Calculated properties

When MgCu2SiTe4 (space group Amm2, no. 38) is calculated with HSE06 hybrid DFT, the calculated band gap is 0.00 eV.
When MnIrZn4 (space group C2/m, no. 12) (uniaxially strained by +1.5% along [100], zero transverse strain) is calculated with r2SCAN meta-GGA, the calculated band gap is 0.00 eV.
We ran HSE06 hybrid DFT on La2Zr2O7 (space group Fd-3m, no. 227) ((111) biaxial strain, ε = +2.4%) and found that its calculated band gap is 5.57 eV.
When SiO2 (space group P1, no. 1) (-1% uniaxial strain parallel to [100]) is calculated with HSE06 hybrid DFT, the calculated band gap is 7.58 eV. Measurements on unstrained SiO2 (amorphous, fused silica) find a band gap of 9.0 eV (298 K).
We ran HSE06 hybrid DFT on NbMo3Co3 (space group P-6m2, no. 187) (uniaxially strained by -2.25% along [11-20], zero transverse strain) and found that its calculated band gap is 0.00 eV.
We ran r²SCAN+D3(BJ) on ordered Zr0.75Ti0.25S2 (space group R-3m, no. 166) (under 3 GPa) and found that its calculated band gap is 0.38 eV.
We ran DFT-LDA on K2NaNF6 (space group Fm-3m, no. 225) and found that its calculated band gap is 2.84 eV.
We ran CAM-B3LYP on Cs2Pb2STe2 (space group C2/m, no. 12) and found that its calculated band gap is 3.55 eV.
When AgNi3Cu2 (space group P-3m1, no. 164) is calculated with HSEsol (remark: doubtful: the cell isn't fully relaxed), the calculated band gap is 0.00 eV.
We ran HISS+SOC on C12H8AgN5O3 (space group C2, no. 5) (under 4.5 GPa) and found that its calculated band gap is 3.39 eV.
When C8H18N2S4 (space group C2/m, no. 12) is calculated with DFT-LDA, the calculated band gap is 1.70 eV.
We ran HSE06 hybrid DFT on SrSc2FeO6 (space group R-3, no. 148) and found that its calculated band gap is 3.02 eV.